1. triclinic CuFeCl₃Br [No. 1], neutral Cl vacancy (V_{Cl}) (site 3 of 3), simulation box of 24 atoms: HSEsol calculated gap between the highest occupied and lowest unoccupied levels 1.293 eV, net spin magnetic moment per cell 1 μ_B, maximum atom-resolved spin moment 3.950 μ_B
2. rhombohedral ZrGe₂N₄ [No. 160], Fe substitutional on Ge (Fe_{Ge}) (3-fold site), substituted fraction x = 1/8: PBEsol calculated gap between the highest occupied and lowest unoccupied levels 0.000 eV
3. monoclinic CaLa₂RuO₆ [No. 14]: HSE06 calculated gap between the highest occupied and lowest unoccupied levels 1.984 eV, maximum atom-resolved spin moment 1.609 μ_B
4. CdHgSe2 [P1]: optB88-vdW calculated gap between the highest occupied and lowest unoccupied levels 0.000 eV
5. triclinic Ba₄PI₅ [No. 2], Se substitutional on I (Se_{I}) (site 3 of 3), substituted fraction x = 1/15: revPBE0 calculated gap between the highest occupied and lowest unoccupied levels 2.064 eV, net spin magnetic moment per cell 1 μ_B
6. cubic lithium orthotantalate [No. 217], neutral O vacancy (V_{O}) (next to 3 Li and 3 Ta), simulation box of 32 atoms: evGW0@PBEsol calculated gap between the highest occupied and lowest unoccupied levels 3.597 eV
7. orthorhombic scandium(III) sulfide [No. 70], Mo substitutional on Sc (Mo_{Sc}) (site 1 of 2), substituted fraction x = 1/16: N12 calculated gap between the highest occupied and lowest unoccupied levels 0.201 eV
8. 2H-CuAlO2 [P63/mmc], Pt substituting for Al, 1 in 8: r2SCAN (remark: doubtful: the cell's symmetry or starting geometry may have kept it from a lower structure) calculated gap between the highest occupied and lowest unoccupied levels 0.000 eV
9. trigonal Hf₂ZrS₄Se₂ [No. 156], Br substitutional on Se (Br_{Se}) (next to 3 Hf), substituted fraction x = 1/8: rVV10 calculated gap between the highest occupied and lowest unoccupied levels 0.000 eV
10. β-mercury tetraborate: HISS calculated gap between the highest occupied and lowest unoccupied levels 4.559 eV
11. orthorhombic bismuth tantalate [No. 30], neutral Bi antisite on the Ta site (Bi_{Ta}), simulation box of 24 atoms: PBEsol calculated gap between the highest occupied and lowest unoccupied levels 1.198 eV
12. trigonal GaAlPSb [No. 156]: TM calculated gap between the highest occupied and lowest unoccupied levels 0.000 eV